Simulation summary

compound	case	theory	remark	imaginary normal-mode frequency with the remainder of the glass matrix immobilized [cm⁻¹]	internuclear distance r between the attacked germanium and the leaving selenium [Å]	distance between the attacked Ge and the O of the molecule [Å]	internuclear distance r from the transferred H to the O of the attacking molecule [Å]	r(leaving Se···transferred H) [Å]
GeSe glass	reaction Ge-Se + H2O → Ge-OH + H-Se of one molecule with one Ge-Se bond, at one 2.52 Å bond picked for a low transition state, with the attacked Ge bonded to 3 Se, and the leaving Se to 2 Ge at an angle of 89° to the bond, at the transition state	r2SCAN+rVV10	a learned potential made the glass; the attacked bond doesn't fully break; a higher saddle may lie on the way	187	3.26	1.91	1.55	1.54